HSE06 run on Cs3GeTeS3 in C2/m finished: theoretical minimum direct energy gap = 1.77 eV, theoretical energy gap including spin-orbit interaction = 1.36 eV